Computed values

Q: What does PBEsol on HSE06 geometries give for a pair made of H at an interstitial site and B incorporated on the C sublattice in 4H-SiC (#186) (4H polytype, charge -1, spin 1/2, on the quasi-cubic site of C, about Cs symmetry, nucleus: C with 4 Si at 1.87 to 1.89 Å, 3.44 Å from the atom with the most spin) (remark: this charge is never the stable one)?
A: The isotropic ¹³C hyperfine coupling constant is 28.7 MHz, the b(¹³C) (where A∥ = a + 2b) is 1.80 MHz and the Voronoi spin population of the atom is 0.021 electrons.